[PET-OMat-S (machine-learned potential)] orthorhombic MnTa5 (Cmmm): Debye characteristic temperature from elastic data = 232.6 K
[MACE-MPA-0 (machine-learned potential)] monoclinic Ni5Co2Fe5 (C2/m): Debye characteristic temperature from elastic data = 450.0 K
[PBEsol] orthorhombic ZrO2 (zirconia) (Pbcn): Debye characteristic temperature from elastic data = 428.2 K
[SevenNet-0 (machine-learned potential)] triclinic Ge3Se2O4 (P1): Debye characteristic temperature from elastic data = 245.8 K
[PBEsol] orthorhombic MoNi2Ge3 (Pmc2_1): Debye characteristic temperature from elastic data = 451.0 K
[PBEsol] K3LaF6 (C2/m): Debye characteristic temperature from elastic data = 234.9 K
[PBEsol] monoclinic Hf6N5 (C2/m): Debye characteristic temperature from elastic data = 445.4 K
[r²SCAN] monoclinic Al2Ag2STe3 (C2): Debye characteristic temperature from elastic data = 207.9 K